Calculated properties

Calculations on MoNb (Pm3̄m, no. 221) with GGA-PBE yield a volumetric mass density of 9.330 g/cm³, a mean NN distance of 2.795 angstrom, a unit-cell edge length a of 3.227 angstrom and an average distance from the Nb site to its 8 nearest neighbors of 2.795 angstrom.
With GGA-PBEsol, we obtain for ordered ZrTa₁.₅Nb₀.₅N₃ (P6̄m2, no. 187) a volumetric mass density of 11.54 g/cm³, a mean NN distance of 2.198 angstrom, a unit-cell edge length a of 3.003 angstrom, a lattice parameter c of 16.62 angstrom and an average distance from the Zr site to its 6 nearest neighbors of 2.265 angstrom.
With GGA-PBE, we obtain for Sr5Zr3Si8 (C2) a volumetric mass density of 4.080 g/cm³, a mean NN distance of 2.708 angstrom, a unit-cell edge length a of 8.819 angstrom, a unit-cell parameter b of 11.59 angstrom, a lattice parameter c of 8.518 angstrom and a β angle of the conventional unit cell of 118.9 deg.
With GGA-PBE, we obtain for Fe₄NiCo₃ (Im3̄m, no. 229) (uniaxially strained by -4.5% along [001]) a volumetric mass density of 8.331 g/cm³, a mean NN distance of 2.460 angstrom, a d_min(Co–first shell) of 2.460 angstrom, a longest Co–X distance (X = first-shell neighbor) of 2.460 angstrom and a strain averaged over the two transverse directions of 1.942 %.
Calculations on ReSeTe (P6₃mc, no. 186) with PBE+D3(BJ) yield a volumetric mass density of 10.27 g/cm³, a mean NN distance of 2.583 angstrom, a unit-cell edge length a of 3.321 angstrom, a lattice parameter c of 13.29 angstrom and an average distance from the Re site to its 6 nearest neighbors of 2.625 angstrom.
Calculations on CrCoB2 (Pmn21) with GGA-PBEsol yield a volumetric mass density of 6.965 g/cm³, a mean NN distance of 1.944 angstrom, a unit-cell edge length a of 2.941 angstrom, a unit-cell parameter b of 5.335 angstrom, a lattice parameter c of 4.028 angstrom and an average distance from the Cr site to its 7 nearest neighbors of 2.180 angstrom.
With GGA-PBE, we obtain for AgSbHf2O6 (R3) a volumetric mass density of 7.161 g/cm³, a mean NN distance of 2.051 angstrom and a unit-cell edge length a of 5.561 angstrom.
Calculations on LaNi3Sn2 (P6/mmm) with GGA-PBE yield a volumetric mass density of 8.098 g/cm³, a mean NN distance of 2.711 angstrom, a unit-cell edge length a of 5.722 angstrom, a lattice parameter c of 3.995 angstrom and an average distance from the Ni site to its 8 nearest neighbors of 2.726 angstrom.
With GGA-PBE, we obtain for cubic perovskite potassium magnesium fluoride (Pm3̄m, no. 221) a volumetric mass density of 3.019 g/cm³, a mean NN distance of 2.191 angstrom, a unit-cell edge length a of 4.046 angstrom and an average distance from the K site to its 12 nearest neighbors of 2.861 angstrom. In experiments on it, the density is 3.15 g/cm³ (perovskite, single crystal, 293 K, bulk density) and a = 4.003 Å (parascandolaite).
Calculations on Mn₃Ge (Pm3̄n, no. 223) (uniaxially strained by -1% along [001]) with GGA-PBEsol yield a volumetric mass density of 8.859 g/cm³, a mean NN distance of 2.291 angstrom, a d_min(Mn–first shell) of 2.213 angstrom, a longest Mn–X distance (X = first-shell neighbor) of 2.742 angstrom and a strain averaged over the two transverse directions of 0.324 %.
With GGA-PBEsol, we obtain for MgAg2SiTe4 (Aem2) a volumetric mass density of 5.287 g/cm³, a mean NN distance of 2.630 angstrom, a unit-cell edge length a of 8.749 angstrom, a unit-cell parameter b of 8.887 angstrom and a lattice parameter c of 12.58 angstrom.
With PBE+D3(BJ), we obtain for NaGaOSe (Pmm2) (at 2 GPa) a volumetric mass density of 4.084 g/cm³, a mean NN distance of 2.168 angstrom and an average distance from the Na site to its 8 nearest neighbors of 2.946 angstrom.
With GGA-PBEsol, we obtain for SnZnAu₂Te₄ (I4̄2m, no. 121) a volumetric mass density of 7.313 g/cm³, a mean NN distance of 2.688 angstrom, a unit-cell edge length a of 6.280 angstrom, a lattice parameter c of 12.53 angstrom and an average distance from the Te site to its 4 nearest neighbors of 2.719 angstrom.
With GGA-PBEsol, we obtain for Sr4MgHf3O10 (I-4m2) a volumetric mass density of 5.972 g/cm³, a mean NN distance of 2.283 angstrom, a unit-cell edge length a of 4.066 angstrom, a lattice parameter c of 36.00 angstrom and a mean first-shell distance at the Hf site of 2.036 angstrom.
With GGA-PBEsol, we obtain for ScInO₃ (R3̄c, no. 167) a volumetric mass density of 5.629 g/cm³, a mean NN distance of 2.055 angstrom, a unit-cell edge length a of 5.507 angstrom, a lattice parameter c of 14.00 angstrom and an average distance from the Sc site to its 6 nearest neighbors of 2.095 angstrom.
With GGA-PBEsol, we obtain for MgIn2TiS6 (R3) a volumetric mass density of 4.037 g/cm³, a mean NN distance of 2.455 angstrom, a unit-cell edge length a of 6.397 angstrom, a lattice parameter c of 17.21 angstrom and an average distance from the In site to its 6 nearest neighbors of 2.629 angstrom.
With r2SCAN+D3(BJ), we obtain for ordered Hf₀.₂₅Zr₀.₂₅Ti₀.₅S₂ (P2/m, no. 10) a volumetric mass density of 4.144 g/cm³, a mean NN distance of 2.482 angstrom, a unit-cell edge length a of 6.122 angstrom, a unit-cell parameter b of 3.535 angstrom, a lattice parameter c of 11.52 angstrom and a β angle of the conventional unit cell of 90.01 deg.
Calculations on HfSnO₃ (I4/m, no. 87) with GGA-PBEsol yield a volumetric mass density of 7.148 g/cm³, a mean NN distance of 1.989 angstrom, a unit-cell edge length a of 12.82 angstrom, a lattice parameter c of 3.901 angstrom and a mean first-shell distance at the Sn site of 2.103 angstrom.
Calculations on K2NiF4-type dicalcium silicate with r²SCAN yield a volumetric mass density of 3.842 g/cm³, a mean NN distance of 1.945 angstrom, a unit-cell edge length a of 3.570 angstrom, a lattice parameter c of 11.68 angstrom and a shortest interatomic distance involving Ca of 2.320 angstrom. Experiment gives it a = 3.564, c = 11.66 Å (α_HP). Experiment gives Ca2SiO4 (phase not stated) a density of 3.27 g/cm³ (monoclinic).
Calculations on zirconium silicate (P2, no. 3) with GGA-PBE yield a volumetric mass density of 2.701 g/cm³, a mean NN distance of 1.723 angstrom, a unit-cell edge length a of 6.128 angstrom, a unit-cell parameter b of 5.640 angstrom, a lattice parameter c of 9.781 angstrom and a β angle of the conventional unit cell of 90.54 deg. Experimentally, ZrSiO4 (phase not stated) has a density of 4.56 g/cm³ (theoretical density).
Calculations on PbGe₂C₃ (P3m1, no. 156) with GGA-PBEsol yield a volumetric mass density of 7.759 g/cm³, a mean NN distance of 2.006 angstrom, a unit-cell edge length a of 3.386 angstrom, a lattice parameter c of 8.374 angstrom and an average distance from the Ge site to its 4 nearest neighbors of 2.027 angstrom.
Calculations on NbTiSr₂O₆ (P4/mmm, no. 123) with GGA-PBEsol yield a volumetric mass density of 5.501 g/cm³, a mean NN distance of 2.123 angstrom, a unit-cell edge length a of 3.962 angstrom, a lattice parameter c of 7.923 angstrom and an average distance from the Ti site to its 5 nearest neighbors of 1.976 angstrom.
Calculations on NbTa₂HfN₄ (P6̄m2, no. 187) (P6̄m2-type order, 20% pairs of dissimilar atoms) with GGA-PBEsol yield a volumetric mass density of 13.45 g/cm³, a mean NN distance of 2.196 angstrom, a unit-cell edge length a of 2.982 angstrom and a lattice parameter c of 22.11 angstrom.
Calculations on Sn₆NiCo₂ (P3̄m1, no. 164) with LDA yield a volumetric mass density of 8.752 g/cm³, a mean NN distance of 2.608 angstrom, a unit-cell edge length a of 4.307 angstrom, a lattice parameter c of 10.50 angstrom and a mean first-shell distance at the Sn site of 2.768 angstrom.